Computed values

compound  symmetry  method  result
K₆ZnS₄  P6₃mc  r2SCAN+rVV10  density 2.29 g/cm3; signed distance to the hull of all other phases (positive above) -23 meV atom⁻¹; atomization energy per atom 3.07 eV per atom
Ce₄MgRh₆Ge₆  Im-3m  DFT (r2SCAN)  density 8.40 g/cm3; signed distance to the hull of all other phases (positive above) -11 meV atom⁻¹; atomization energy per atom 5.24 eV per atom; electronic DOS g(E_F) 0.79 per eV per atom